Sn5C4O (Immm)
functional: PBEsol
average volume per atom: 13.7 Å³ per atom

ZrCuGe (P4/nmm)
functional: N12
average volume per atom: 15.9 Å³ per atom